DFT results

formula  space group  case  theory  remark  ionisation energy [eV]
CaMgGe (001)  Pnma  terminated by Ca over Ge, from the bulk band edges  hybrid DFT (HSE06)  -  2.47
AgSnO(AsO4)  C2/c  (110) surface, ending in O over AgOAs, from the bulk band edges  DFT (r2SCAN)  -  6.94
K2Co(HPO3)2·2H2O (001)  C2/m  terminated by H over O, from the bulk band edges  hybrid DFT (HSE06)  -  6.00
Tl3VSe4  I-43m  (110) surface, ending in half a plane of Tl over Se, from the bulk band edges  hybrid DFT (HSE06)  -  5.53
huntite-type lanthanum iron borate (10-11)  -  terminated by O over O and B, from the bulk band edges  hybrid DFT (HSE06)  -  7.52
In2Te3  Imm2  (110) surface, ending in Te over In, from the bulk band edges  r2SCAN+rVV10  -  5.21
SrCaCo(PO4)2  P-1  (01-1) surface, ending in 2 O over O, from the bulk band edges  r2SCAN+U  -  6.39
Cu2ZnSiSe3S (11-1)  Cm  terminated by Se over Si, from the bulk band edges  hybrid DFT (HSE06)  -  6.03
Sr2Pt(OH)8 (010)  P2_1/c  terminated by H over O, from the bulk band edges  hybrid DFT (HSE06)  -  5.97
UOF4  R3m  (11-20) surface, ending in 2 F over F, from the bulk band edges  hybrid DFT (HSE06)  -  10.89
SrTi2O5  Cmcm  (010) surface, ending in 2 O over Sr, from the bulk band edges  hybrid DFT (HSE06)  -  6.79
calcium ferrite-type CaAl2O4 (101)  Pnma  terminated by O (out of AlO) over half a layer of O, Al (out of AlO) and Ca, from the bulk band edges  DFT (r2SCAN)  -  7.75
TmP5  P21/m  (010) surface, ending in P over P and P, from the bulk band edges  hybrid DFT (HSE06)  4f levels left out  5.63
YInO3  Pnma  (121) surface, ending in O over 2 O, from the bulk band edges  DFT (r2SCAN)  -  6.77
PtSi3P2 (20-3)  P1  terminated by PtSi1.5P (out of PtSi2P) over SiP, from the bulk band edges  DFT (r2SCAN)  -  5.25
Mg2AuAlSe4 (001)  I-42m  terminated by half a layer of Mg over 2 Se, from the bulk band edges  r2SCAN+rVV10  -  6.64
sulvanite-type copper niobium sulfide (100)  -  terminated by half a layer of Cu over 2 S, from the bulk band edges  DFT (r2SCAN)  -  4.79
neodymium(III) telluride (100)  Pnma  terminated by Te over Nd and Te, from the bulk band edges  hybrid DFT (HSE06)  4f levels left out  5.18
nickel hydrazinium sulfate (010)  P-1  terminated by H over O, from the bulk band edges  hybrid DFT (HSE06)  -  7.33
SrCo2(PO4)2 (001)  P-1  terminated by Sr over O, from the bulk band edges  r2SCAN+U  -  4.56
SrCaSeS (10-17)  R3m  terminated by half a layer of Ca over Se, from the bulk band edges  hybrid DFT (HSE06)  -  4.94
arsenopyrite-type RuSbTe (010)  P2_1/c  terminated by SbTe over 2 Ru, from the bulk band edges  hybrid DFT (HSE06)  -  5.12
manganese antimony telluride (001)  C2/m  terminated by Te over Sb, from the bulk band edges  r2SCAN+rVV10  -  4.57
Ag2BeSiSe4 (110)  I-4  terminated by half a layer of AgBe over Se, from the bulk band edges  hybrid DFT (HSE06)  -  6.13